formula  space group  system  functional  remark  ionization potential [eV]  experimental value
In1 S1  P63/mmc  2D sheet, 2 layers  HSE06 hybrid DFT  -  6.61  -
SnSiC2  P63mc  (11-20) surface, 8.4 Å film  GGA-PBE  -  4.68  -
S2 Sc1 Tl1(11-20) surface  P63/mmc  7.5 Å film  GGA-PBEsol  -  4.77  -
Al2 As5 B1 In2(010) surface  Cm  7.9 Å film  DFT-LDA  -  5.24  -
CsKO  F-43m  (110) surface, 7.0 Å film  PBE+D3(BJ)  -  2.25  -
rosiaite-type CaSb2O6(11-20) surface  -  10.5 Å film  GGA-PBEsol  -  7.20  -
O2 Si1  -  (001)-oriented slab, about 9 Å thick  PBEsol+D3(BJ)  -  7.89  -
beta-CuCl(11-20) surface  -  7.5 Å film  PBE+D3(BJ)  -  5.28  -
Al1 In1 Mg1 O4(11-20) surface  R3m  5.0 Å film  PBE0  -  6.96  -
Al1 As1(110) surface  -  16.2 Å film  PBEsol+D3(BJ)-ATM  -  5.36  Al1 As1 (F-43m): ionisation energy = 6 eV
Li9Bi2Sb  Immm  (001) surface, 14.0 Å film  r2SCAN+D3(BJ)  -  3.99  -
chalcopyrite AgInTe2(110) surface  -  9.3 Å film  GGA-PBE  -  5.17  -
ordered InAs0.5Sb0.5(100) surface  Pmn21  4.5 Å film  HSEsol  -  5.44  -
AuAlO2  R-3m  (11-20) surface, 5.8 Å film  GGA-PBE  -  4.69  -
YPb2VO6  Amm2  (010) surface, 9.3 Å film  GGA-PBEsol  -  6.08  -
SbOBr  -  sheet  r2SCAN meta-GGA  -  7.02  -
ordered Hf0.75Zr0.25S2  P2/m  2D sheet, 2 layers  rev-vdW-DF2  -  6.56  -
m-HfO2(010) surface  -  10.3 Å film  GGA-PBEsol  -  3.66  -
Cl1 K1 O3  -  (010)-oriented slab, about 11 Å thick  PBEsol+D3(BJ)  -  6.75  -
Sb4SSeTe4  Cm  sheet, 1 layer  DFT-LDA  doubtful  5.72  -
ordered AlP0.75As0.25(010) surface  Cm  3.9 Å film  PBE0@PBE  -  6.76  -
Al2 As3 In3 P2(11-20) surface  R3m  8.3 Å film  HSE06 hybrid DFT  -  5.68  -
wurtzite MgO(10-10) surface  P63mc  11.5 Å film  HSE06@PBE  -  6.76  MgO (Fm-3m): ionisation energy = 9.1 eV (UPS)
matlockite-type BaFCl(100) surface  P4/nmm  4.4 Å film  GGA-PBE  -  7.41  -